intact Si-Si bond near the interface of SiO₂ atop strain-relaxed Si₀.₅Ge₀.₅(001), 0.7 Å into the Si0.5Ge0.5 from interface 2, total charge 0, reaction: Si-Si + HF → Si-F + H-Si by HISS + transition-state theory with a kT/h prefactor (remark: one path at one site in one model; not checked against measurements) => log10 of the zero-point-energy-corrected forward reaction frequency in Hz (s⁻¹) at 125 °C -7.8, log10 of the zero-point-energy-corrected forward reaction frequency in Hz (s⁻¹) at 400 °C 0.9, log10 k_−1 (k_−1 in s⁻¹, reverse step, ZPE-corrected) at 125 °C -10.5, log10 k_−1 (k_−1 in s⁻¹, reverse step, ZPE-corrected) at 400 °C -0.7
transition state of the gas-phase ligand exchange NiH(tmeda)Cl + SiH4 → NiH2(tmeda) + SiH3Cl, singlet path; tmeda: tetramethylethylenediamine by ωB97X-D3(BJ) => breaking Ni–Cl bond length 2.65 angstrom, order of the breaking nickel-chlorine bond from Mayer analysis 0.14, breaking Si–H bond length 1.80 angstrom, order of the breaking silicon-hydrogen bond from Mayer analysis 0.33, forming Ni–H bond length 1.50 angstrom, MBO of the forming Ni–H bond 0.60